DFT results

formula	system	method	remark	result
gas-phase reaction HfI4 + cyclo[OSiH2OSiH2] → Hf(OSiH2OSiH2I)I3	second reactant: a molecular model of a siloxane ring of two Si; surface modeled: silica	ωB97M-V//ωB97X-D3(BJ)	not checked against measurements; the new group bends back onto the metal, which a surface may not allow; the bond is only partly broken in the product	reaction enthalpy at 298 K -130.4 kJ/mol; Gibbs energy of reaction at 100 °C and 1 bar -77.3 kJ/mol; Gibbs energy of reaction at 200 °C and 1 bar -61.9 kJ/mol; Gibbs energy of reaction at 300 °C and 1 bar -46.6 kJ/mol; Gibbs energy of reaction at 400 °C and 1 bar -31.3 kJ/mol
bare TiN(100)	bis(ethylbenzene)molybdenum adsorbed on a full inhibitor layer of pyridine (bound by pyridine → C5H4N* + ½ H2; 4.5 per nm²), 1.78 nm² cell, gas at 10 Pa	transition-state theory on rev-vdW-DF2//r2SCAN+rVV10	not checked against measurements; a structure isn't fully relaxed; its electronic state is in doubt; with estimated vibrations	log10 of the equilibrium fractional coverage by the intact molecule, ignoring reactions (250 °C) -9.7